Computed values

compound & symmetry & system & theory & remark & result \\
\hline
GeSb2SeTe3 & - & freestanding sheet, +2% biaxial strain in its plane & PBEsol & - & energy relative to the unstrained cell 5.761 meV/atom; mean in-plane stress, positive in tension 2.150 N/m \\
TaIrTe4 (tantalum iridium telluride) & Pmn21 & +1% biaxial strain in the (001) plane & MACE-MPA-0+D3(BJ) (machine-learned potential) & - & energy relative to the unstrained cell 2.179 meV/atom; mean in-plane stress, positive in tension 1.344 GPa \\
AlPtCo2 & Pmmm & -0.8% biaxial strain in the (100) plane & MACE-MPA-0 (machine-learned potential) & - & energy relative to the unstrained cell 2.127 meV/atom; mean in-plane stress, positive in tension -3.357 GPa \\
WSeTe & P-6m2 & -0.75% biaxial strain in the (0001) plane & PBE+D3(BJ) & - & energy relative to the unstrained cell 1.614 meV/atom; mean in-plane stress, positive in tension -1.560 GPa \\
pyrochlore scandium pyrogermanate & - & +1.6% biaxial strain in the (111) plane, other dimensions held & MACE-MPA-0 (machine-learned potential) & - & energy relative to the unstrained cell 7.370 meV/atom; mean in-plane stress, positive in tension 6.816 GPa \\
Se (selenium) & P3121 & +3.6% shear strain between [0001] and [11-20] & MACE-MPA-0+D3(BJ) (machine-learned potential) & doubtful: it relaxed to a cell whose proportions differ from the given one's by over 8% & energy relative to the unstrained cell 1.233 meV/atom; shear stress 0.376 GPa \\
Ga2Al2SiO8 & C2/m & +1.6% uniaxial strain along [100] & PBEsol & - & energy relative to the unstrained cell 1.127 meV/atom; uniaxial stress, positive in tension 2.545 GPa \\
In6N5P & P3m1 & +0.8% biaxial strain in the (0001) plane & PET-OMAD-S (machine-learned potential) & - & energy relative to the unstrained cell 1.334 meV/atom; mean in-plane stress, positive in tension 1.571 GPa \\